Cu$_3$CoCrSe$_4$ (P$\bar{4}$2m, no. 111) | DFT (r2SCAN) | cell volume per atom 20 Å3/atom
SrMg$_5$N$_4$ (P$\bar{3}$m1, no. 164) | DFT (r2SCAN) | theoretical density 3.43 g/cc | energy above the convex hull of competing phases 82 meV/atom | crystal binding energy relative to isolated atoms 3.77 eV atom⁻¹